| crystal | symmetry | system | theory | remark | theoretical electronic band gap [eV] |
|---|---|---|---|---|---|
| Pd2AsTe | - | (11-20) slab, about 8 Å thick | TM | - | 0.00 |
| HgGaTeI | #156 | two-dimensional crystal, 3 layers | HSEsol | - | 1.09 |
| InSbTe4(010) surface | #12 | 4.3 Å film | DFT-LDA | doubtful: the gap is so narrow that the bands may be crossed or inverted | 0.13 |
| LaPdCuSn2 | P21/m | (100) surface, 9.1 Å film | hybrid DFT (HSE06) | - | 0.00 |
| PtAuAg2(010) surface | #12 | 4.2 Å film | hybrid DFT (HSE06) | - | 0.00 |
| K2CaSn2S4(010) surface | #12 | 4.0 Å film | N12-SX | - | 2.23 |
| Pt2PdSn6(10-10) surface | #164 | 7.9 Å film | hybrid DFT (HSE06) | - | 0.00 |
| HfIr2In(100) surface | #139 | 4.3 Å film | hybrid DFT (HSE06) | - | 0.00 |
| Rb2HgGeSe4 | #121 | - | hybrid DFT (HSE06) | - | 2.50 |
| Rb2KTa3O9 | #156 | - | hybrid DFT (HSE06) | - | 3.85 |
| Rb2TiBr4I2 | #12 | - | AM05 | - | 1.19 |
| Hf3PtS8 | #10 | - | TASK | - | 1.62 |